At the DD-PBE0 on HSE06 geometries level, interstitial H in alpha-Al2O3 (space group R-3c) (charge 0, spin 1/2, about S6 symmetry, nucleus: Al with 6 O at 1.85 to 1.98 Å, 2.77 Å from the atom with the most spin, mean of 6 alike) (remark: this charge is never the stable one) shows a ²⁷Al quadrupolar coupling constant of 1.78 MHz and an atomic spin population (Voronoi partitioning) of -0.001 electrons.